Simulation summary

grain boundary diffusion of Zn along the Σ7 (321)[1̄11] symmetric tilt boundary in fcc Rh | DFT-PBEsol (remark: the same calculation in r2SCAN missed its lab check; may depend on the cell's width) | migration barrier of the Zn interstitial or interstitialcy (along [1-45]) 1.82 eV